clean ruthenium (0001) surface, reaction Ru(EtCp)2 → C14H17Ru* + H* (by C-H scission; Ru(EtCp)2 = bis(ethylcyclopentadienyl)ruthenium) at a full inhibitor layer of FC6H4NH2 (bound by FC6H4NH2 → C6H5NF* + ½ H2; 2.5 per nm²), 1.57 nm² cell | r2SCAN+rVV10 (remark: not checked against measurements) | energy of the transition state with respect to the separated reactants 0.48 eV | activation barrier relative to the adsorbed state 1.37 eV | ΔE‡ shift of the TS level by the inhibitor (inhibited − uninhibited, best site on each) 2.77 eV | adsorbed-product state energy with respect to the isolated reactants -0.46 eV
bare Pt(111), reaction Ru(tmm)(CO)3 → C7H5O3Ru* + H* (by C-H scission; Ru(tmm)(CO)3 = tricarbonyl(trimethylenemethane)ruthenium) at a full inhibitor layer of pyridine (bound by pyridine → C5H4N* + ½ H2; 4.2 per nm²), 1.67 nm² cell | r2SCAN+rVV10 (remark: not checked against measurements; the inhibitors move aside, over an unknown barrier) | energy of the transition state with respect to the separated reactants 1.22 eV | activation barrier relative to the adsorbed state 1.73 eV | ΔE‡ shift of the TS level by the inhibitor (inhibited − uninhibited, best site on each) 4.25 eV | adsorbed-product state energy with respect to the isolated reactants 0.66 eV
bare TiN(100) surface, reaction Ru(EtCp)2 → C14H17Ru* + H* (by C-H scission, on the surface's metal atoms; Ru(EtCp)2 = bis(ethylcyclopentadienyl)ruthenium) at a full inhibitor layer of benzaldehyde (bound by benzaldehyde → benzaldehyde*; 2.2 per nm²), 1.78 nm² cell | rev-vdW-DF2//r2SCAN+rVV10 (remark: not checked against measurements; from a constrained structure, not a true saddle; its electronic state is in doubt) | energy of the transition state with respect to the separated reactants 1.01 eV | activation barrier relative to the adsorbed state 1.79 eV | ΔE‡ shift of the TS level by the inhibitor (inhibited − uninhibited, best site on each) 0.53 eV
bare W(110), reaction Hf(MeCp)2Me2 → C14H19Hf* + H* (by C-H scission; Hf(MeCp)2Me2 = dimethylbis(methylcyclopentadienyl)hafnium) at a full inhibitor layer of (dimethylamino)trimethylsilane (bound by SiMe3(NMe2) → SiC5H14N* + ½ H2; 2.0 per nm²), less one molecule per cell,, 1.48 nm² cell | optB88-vdW//r2SCAN+rVV10 (remark: not checked against measurements; other bonds change too) | energy of the transition state with respect to the separated reactants -1.69 eV | ΔE‡ shift of the TS level by the inhibitor (inhibited − uninhibited, best site on each) -0.03 eV | adsorbed-product state energy with respect to the isolated reactants -2.39 eV
bare cubic-phase TaN(100) with a distortion, reaction Hf(NMe2)4 → C8H23HfN4* + H* (by C-H scission, on the surface's metal atoms; Hf(NMe2)4 = tetrakis(dimethylamido)hafnium) at a full inhibitor layer of bis(dimethylamino)dimethylsilane (bound by SiMe2(NMe2)2 → SiC4H12N* + C2H6N*; 1.3 per nm²), 1.54 nm² cell | r2SCAN+rVV10 (remark: not checked against measurements; its electronic state is in doubt; the ideal slab's distortion is peculiar to this cell) | energy of the transition state with respect to the separated reactants 0.46 eV | activation barrier relative to the adsorbed state 1.34 eV | ΔE‡ shift of the TS level by the inhibitor (inhibited − uninhibited, best site on each) 3.89 eV
clean molybdenum (110) surface, reaction MoF6 → MoF5* + F* at a full inhibitor layer of butanethiol (bound by BuSH → C4H9S* + ½ H2; 5.9 per nm²), 1.54 nm² cell | r2SCAN+rVV10 (remark: not checked against measurements; the inhibitors move aside, over an unknown barrier; the top may be a constrained point on the way into the layer) | energy of the transition state with respect to the separated reactants -0.17 eV | ΔE‡ shift of the TS level by the inhibitor (inhibited − uninhibited, best site on each) 3.21 eV
a-HfO2 (6.7 OH/nm²), reaction O-H* + HfCpCl3 → O-Hf(C5H5)Cl2* + HCl (HfCpCl3 = trichloro(cyclopentadienyl)hafnium) at a full inhibitor layer of acetylacetone (enol) (bound by Hacac + OH* → C5H7O2* + H2O; 3.3 per nm²), 1.19 nm² cell | ωB97M-V//r2SCAN+rVV10 (remark: not checked against measurements; a surface atom is drawn up, over an unknown barrier; an unconfirmed saddle; one patch of a glass that a learned potential made) | energy of the transition state with respect to the separated reactants 1.68 eV | ΔE‡ shift of the TS level by the inhibitor (inhibited − uninhibited, best site on each) 2.85 eV
clean copper (111) surface, reaction Ru(EtCp)2 → Ru(EtCp)* + EtCp* (Ru(EtCp)2 = bis(ethylcyclopentadienyl)ruthenium) at a full inhibitor layer of butyltrihydroxysilane (bound by Si(nBu)(OH)3 → SiC4H11O3* + ½ H2; 5.4 per nm²), less one molecule per cell,, 1.48 nm² cell | r2SCAN+rVV10 (remark: not checked against measurements; a surface atom is drawn up, over an unknown barrier; from a constrained structure, not a true saddle; the inhibitors move aside, over an unknown barrier; the reference layer relaxed to a lower form) | energy of the transition state with respect to the separated reactants 3.67 eV | activation barrier relative to the adsorbed state 4.22 eV
a-MoO3 with 4.1 OH/nm² (Mo native oxide model), reaction MoCl5 → MoCl4* + Cl* at a full inhibitor layer of acetic acid (bound by AcOH + OH* → C2H3O2* + H2O; 4.1 per nm²), less one molecule per cell,, 1.46 nm² cell | HSE06-D3(BJ)//r2SCAN+rVV10 (remark: not checked against measurements; a structure isn't fully relaxed; from a constrained structure, not a true saddle; its electronic state is in doubt; may be too low, as electrons probably enter the slab's coarsely sampled conduction band; one patch of a glass that a learned potential made; the reference layer relaxed to a lower form) | energy of the transition state with respect to the separated reactants -0.51 eV | ΔE‡ shift of the TS level by the inhibitor (inhibited − uninhibited, best site on each) -0.09 eV
Si0.5Ge0.5(100) terminated with OH on the Si atom and H on the Ge atom of every dimer, on alternate sides of the row, reaction O-[C3H9Si]* + MoCl5 → O-MoCl4* + [C3H9Si]Cl at a full inhibitor layer of (dimethylamino)trimethylsilane (bound by SiMe3(NMe2) + H* → SiC3H9* + C2H7N; 3.3 per nm²), less one molecule per cell,, 1.22 nm² cell | HSE06-D3(BJ)//r2SCAN+rVV10 (remark: not checked against measurements; an electron may have moved between the precursor and the surface; its electronic state is in doubt; one random arrangement of the alloy) | energy of the transition state with respect to the separated reactants 1.18 eV | activation barrier relative to the adsorbed state 2.31 eV
amorphous WO3 with 4.1 OH per nm² (a model of tungsten's native oxide), reaction O-H* + HfCl4 → O-HfCl3* + HCl at a full inhibitor layer of trimethoxy(propyl)silane (bound by Si(nPr)(OMe)3 + H* → SiC5H13O2* + CH4O; 2.0 per nm²), 1.46 nm² cell | optB88-vdW//r2SCAN+rVV10 (remark: not checked against measurements; a higher saddle may lie on the way; an unconfirmed saddle; one patch of a glass that a learned potential made) | energy of the transition state with respect to the separated reactants 0.26 eV | activation barrier relative to the adsorbed state 1.27 eV | ΔE‡ shift of the TS level by the inhibitor (inhibited − uninhibited, best site on each) 1.04 eV
amorphous Al2O3 with 7.2 OH per nm², reaction O-[C3H9Si]* + WF6 → O-WF5* + [C3H9Si]F at a full inhibitor layer of (dimethylamino)trimethylsilane (bound by SiMe3(NMe2) + H* → SiC3H9* + C2H7N; 2.7 per nm²), 1.11 nm² cell | rev-vdW-DF2//r2SCAN+rVV10 (remark: not checked against measurements; one patch of a glass that a learned potential made; the slab has a lower form) | energy of the transition state with respect to the separated reactants 0.84 eV | activation barrier relative to the adsorbed state 1.05 eV | adsorbed-product state energy with respect to the isolated reactants -1.53 eV | ΔE, separated reactants → separated products -0.96 eV
a-SiO2 (4.1 OH/nm²), reaction O-[C3H9Si]* + Ir(MeCp)(chd) → O-Ir(chd)* + [C3H9Si]MeCp (Ir(MeCp)(chd) = (1,3-cyclohexadiene)(methylcyclopentadienyl)iridium) at a full inhibitor layer of (dimethylamino)trimethylsilane (bound by SiMe3(NMe2) + H* → SiC3H9* + C2H7N; 2.8 per nm²), 1.45 nm² cell | HSE06-D3(BJ)//r2SCAN+rVV10 (remark: not checked against measurements; from a constrained structure, not a true saddle; one patch of a glass that a learned potential made; the slab has a lower form) | energy of the transition state with respect to the separated reactants 4.01 eV | activation barrier relative to the adsorbed state 4.69 eV